Calculated properties

Zn₂AgBO₄(100) slab (I4̄2m), 9.5 Å film
functional: HSE06
ionization energy: 7.28 eV

AlInSc₆N₈ (P4̄2m), neutral scandium-site vacancy (V_Sc) (site 2 of 3), 32-atom cell, from the pure elements
functional: vdW-DF-cx
remark: doubtful: it includes the strain energy of another functional's geometry
formation energy: 9.40 eV

AlInAsSb (R3m), neutral indium-site vacancy (V_In) (next to 1 As and 3 Sb), 32-atom cell
functional: HSE03
remark: doubtful
net spin moment of the cell: 0.247 μB
largest spin moment on one atom: 0.043 μB

Li₆Co₄Ti₅Hf (Amm2)
functional: OFR2
remark: doubtful: it includes the strain energy of another functional's geometry
formation energy: -0.01 eV per atom

AlW₅ (C2/m)
functional: SevenNet-0 (machine-learned potential)
volume: 16.0 Å³ per atom

Hf3Ir2CuAl3 (P31m), Au substituting for Ir, 1 in 6
functional: SCAN
density of states within about 0.4 eV of the Fermi level: 0.319 states/eV per atom

InBiSb₂Se₆ (Cm)
functional: r2SCAN+D3(BJ)
volume: 27.3 Å³ per atom

HfTi2SnS8 (P3m1)
functional: HISS
theoretical widest gap near the Fermi level: 1.493 eV
theoretical gap between filled and empty levels: 1.493 eV